DFT results

Calculations on MgHgO2 (space group R-3m) (+2% uniaxial strain along [1-100]) with DD-RSH-CAM yield a theoretical band gap of 4.21 eV. Calculations on Ag5BiF8 (space group C2/m) with M06-SX yield a theoretical band gap of 3.66 eV. With DD-PBE0, we obtain for Na2PbGeBr6 (space group R3) (at 3 GPa) a theoretical band gap of 3.34 eV. With r2SCAN, we obtain for sulvanite-type VCu₃Te₄ (space group P4̄3m) a theoretical band gap of 0.75 eV.